| Compound | Space group | Case | Theory | Remark | Result | experiment |
|---|---|---|---|---|---|---|
| RhTi2 | Cmcm | neutral vacant titanium site (Va_{Ti}) (next to 4 Rh and 10 Ti), 36-atom cell, Ti-rich | PBEsol | - | defect formation enthalpy ΔHf 2.29 eV | - |
| HfZr3Sb2P2 | Cm | - | PBEsol | - | calculated bandgap energy 0.00 eV | - |
| monoclinic GaTe | - | - | DD-r²SCANH | - | calculated maximum gap around the Fermi energy 1.838 eV; calculated HOMO-LUMO gap 1.838 eV | band gap 1.8 eV (layered, 0 K) |
| WMoIr3Co3 | P-6m2 | neutral Ir vacancy, 24-atom cell | optB88-vdW | doubtful | total spin moment ms of the cell 3.068 μ_B | - |
| YPt2GaGe | P4/nmm | (100) surface, 8.3 Å film | r2SCAN | - | calculated bandgap energy 0.00 eV | - |
| MoN2Ti2Zr | P2/m | - | OFR2 | - | average DOS within approximately ±0.4 eV of the Fermi level 0.499 states/eV per atom | - |
| Mn2PbSc2Si | Imma | - | optB88-vdW | - | calculated bandgap energy 0.00 eV | - |
| AgInP2Se6 | P-31c | ultrathin sheet, 1 layer | rVV10 | - | ΔHf -0.11 eV/atom | - |
| AlBiGa2N4 | Ama2 | - | BEEF-vdW | - | median ħω of optical transitions 5.218 eV | - |
| (100) Cr4Ru surface | I4/m | 12.8 Å film | PBEsol | - | E_vac − EF 4.36 eV | - |
| B2MnMo4Si | Fmmm | neutral boron-on-silicon antisite (B_{Si}), 32-atom cell | r2SCAN | not the ground state | average DOS within approximately ±0.4 eV of the Fermi level 0.513 states/eV per atom; spin polarization P close to the Fermi level 19.17 %; total spin moment ms of the cell 10.48 μ_B; maximum site-projected spin moment 2.717 μ_B | - |
| (010) Ir5PtSc6 surface | Cmmm | 19.9 Å film | HISS | - | E_vac − EF 3.99 eV | - |
| Ra2ScSbO6 | Fm-3m | - | PBEsol | - | bulk modulus B0 146 GPa | - |
| Ba2CuPd4Sn3 | P-4m2 | cesium substitutional on barium (Cs_{Ba}), 1 in 8 | PET-OMAD-S (machine-learned potential) | - | ΔE_sub 2.22 eV | - |
| Mo6TaW5 | Immm | neutral tungsten-on-molybdenum antisite (W_{Mo}) (next to 2 Ta and 6 W), 24-atom cell, from the pure elements | r²SCAN+SOC | doubtful: it includes the strain energy of another functional's geometry | defect formation enthalpy ΔHf 0.08 eV | - |
| Mg2Rh2Sr | I4/mmm | calcium substitutional on magnesium (Ca_{Mg}), 10% Ca | r2SCAN | - | cell parameter a 4.380 Å; lattice parameter c 11.17 Å; doped-site bond distance d_avg, averaged over the 4 nearest neighbours 2.779 Å; volume change per atom 2.158 % | - |
| GeN4SiZn2 | I-42m | neutral silicon-on-germanium antisite (Si_{Ge}), 40-atom cell | HSE06 | - | calculated maximum gap around the Fermi energy 3.312 eV; calculated HOMO-LUMO gap 3.312 eV | - |
| AlAs6Ga3In4N2 | Cm | - | HSE06 | - | average DOS within approximately ±0.4 eV of the Fermi level 0.028 states/eV per atom | - |
| CsCrSe2 | R-3m | (11-20) surface, 3.9 Å film | MACE-MPA-0 (machine-learned potential) | - | surface energy γ 0.11 J/m2 | - |
| Au2Cu2LiZr | Imm2 | - | MACE-MPA-0 (machine-learned potential) | - | ΔHf -0.23 eV/atom | - |
| SbTaTi | I4/mmm | - | r²SCAN+SOC | - | ΔHf -0.39 eV/atom | - |
| wolframite-type InO4V | - | gallium substitutional on vanadium (Ga_{V}), 1 in 4 | HSE06 | - | cell parameter a 4.751 Å; b-axis length 5.653 Å; lattice parameter c 4.991 Å; doped-site bond distance d_avg, averaged over the 6 nearest neighbours 1.967 Å; volume change per atom 2.391 % | - |
| (100) AgAu4Pd4 surface | I4/mmm | 16.9 Å film | r2SCAN | - | E_vac − EF 5.02 eV | - |
| (100) Al2GaInP4 surface | I-42m | 13.9 Å film | optB88-vdW | - | electron affinity (EA) 4.33 eV | - |